Simulation summary

gas-phase oxygen transfer RhCp + N2O → RhOCp + N2 by ωB97M-V on a saddle from the learned potential OrbMol-v2 (remark: not checked against measurements; DFT didn't confirm this saddle) -> saddle-point electronic energy on the singlet PES relative to the reactant asymptote 8.5 kJ/mol